First-principles data

Q: What does r2SCAN meta-GGA give for ZrCr6Ge6 in P6/mmm?
A: The formation energy per atom is -0.1 eV atom⁻¹.

Q: What does PET-OMat-S (machine-learned potential) give for monoclinic FeCoB2 in P2_1/c?
A: The formation energy per atom is -0.4 eV atom⁻¹.

Q: What does GGA-PBEsol give for triclinic Sr2B4SnPbS12 in P-1?
A: The formation energy per atom is -0.7 eV atom⁻¹.

Task: estimate the DFT-LDA result for B20 CrGe in P2_13 (remark: doubtful: it includes the strain energy of another functional's geometry).
Answer: formation energy per atom 0.0 eV atom⁻¹

Task: estimate the DFT-LDA result for Ti6CoGa2 in P-62m.
Answer: formation energy per atom -0.4 eV atom⁻¹

Task: estimate the SevenNet-0+D3(BJ) (machine-learned potential) result for monoclinic K2Cd2F2Br3Cl in Pm.
Answer: formation energy per atom -1.8 eV atom⁻¹

Q: What does DFT-LDA give for YSc5N6 in P2/m (remark: doubtful: it includes the strain energy of another functional's geometry)?
A: The formation energy per atom is -2.3 eV atom⁻¹.

Task: estimate the DFT-LDA result for Bi2MoO6 in C2/m (remark: doubtful: it includes the strain energy of another functional's geometry).
Answer: formation energy per atom -1.9 eV atom⁻¹